First-principles data

HSE06+BSE predicts that K2H2Se (space group C2/c) has a binding energy of the first direct exciton of 1.046 eV, an optical gap (lowest bright exciton) of 3.396 eV and a real part of the complex refractive index at 589 nm with excitonic effects of 2.205.